DFT results

Formula; Symmetry; Case; Functional; Result
Hf2Te3S3; -; Zr substituting for Hf (10-fold site) in a sheet, under +1% of biaxial strain in its plane, 12.5% Zr; PBEsol; "height between the outermost atoms 6.416 Å; mean distance from the doped site to its 2 nearest neighbours 2.599 Å; change in area per atom 0.000 %"
Si₃H; #164; two-dimensional (2D) nanosheet, thickness of 2 layers; rev-vdW-DF2; "height between the outermost atoms 21.50 Å; mean spacing of the layers 11.39 Å"
MgI2; -; neutral Mg-on-I antisite in a sheet, 36-atom cell; PBEsol; "height between the outermost atoms 4.317 Å; mean outward shift of the defect site's first shell of neighbours -0.122 Å; largest shift of a host atom 0.254 Å"
TiSnSe₄; -; Sb-for-Sn substitution in a sheet, x_Sb = 25%; PBEsol; "height between the outermost atoms 3.177 Å; mean distance from the doped site to its 6 nearest neighbours 2.717 Å; change in area per atom 0.462 %"